Simulation summary

## gas-phase ion-pair formation e⁻ + Me2CO → CH3CO⁺ + CH3⁻ + e⁻, parent molecule: acetone
PBE0-D3(BJ)//ωB97X-D3(BJ) results
remark: not checked against measurements
thermochemical threshold energy at 0 K: 10.65 eV

## gas-phase dissociative electron attachment e⁻ + BaMe2 → BaMe + CH3⁻
CCSD(T)//ωB97X-D3(BJ) results
remark: not checked against measurements
thermochemical threshold energy at 0 K: 1.95 eV

## gas-phase dissociative ionization e⁻ + HfCl3(Me-amd) → HfCl2(Me-amd) + Cl⁺ + 2 e⁻, Me-amd: N,N'-dimethylacetamidinato
ωB97M-V//ωB97X-D3(BJ) results
remark: not checked against measurements
thermochemical threshold energy at 0 K: 18.23 eV

## gas-phase electron-impact dissociative ionization Mo(PF3)3 + e⁻ → PF3⁺ + Mo(PF3)2 + 2e⁻
PBE0-D3(BJ)//ωB97X-D3(BJ) results
remark: not checked against measurements; a ground state's spin is unsure
thermochemical threshold energy at 0 K: 13.90 eV

## the gas-phase dissociative electron attachment e⁻ + VO2Cl → VOCl + O⁻
B2GP-PLYP-D3(BJ)//ωB97X-D3(BJ) results
remark: not checked against measurements
thermochemical threshold energy at 0 K: 4.76 eV

## loss of H⁻ from ZnH(NH2) on gas-phase electron attachment to leave neutral Zn(NH2)
B2GP-PLYP-D3(BJ)//ωB97X-D3(BJ) results
remark: not checked against measurements
thermochemical threshold energy at 0 K: 2.88 eV

## gas-phase dissociative electron attachment e⁻ + Mo(CO)(CNMe) → Mo(CO)⁻ + CNMe, CNMe: methyl isocyanide
CCSD(T)//ωB97X-D3(BJ) results
remark: not checked against measurements; some of this molecule's thresholds have a large triples correction; a ground state's spin is unsure
thermochemical threshold energy at 0 K: 0.76 eV

## electron-impact polar dissociation of B(AsH3) gas to B⁻ + AsH3⁺
CCSD(T)//ωB97X-D3(BJ) results
remark: not checked against measurements
thermochemical threshold energy at 0 K: 9.62 eV